First-principles data

[HSE06] NbW2S3Te3 (space group #8), V_W (q = 0) (10-fold site), 27-atom cell: density of states within about 0.4 eV of the Fermi level = 0.294 states/eV per atom
[r2SCAN+SOC] LaYAl2 (space group P4/mmm): density of states within about 0.4 eV of the Fermi level = 0.452 states/eV per atom